Simulation summary

| Formula | Space group | System | Theory | V/N [Å3/atom] |
|---|---|---|---|---|
| BaFeLa2S5 | I4/mcm, #140 | FM ordering | r2SCAN | 24.1 |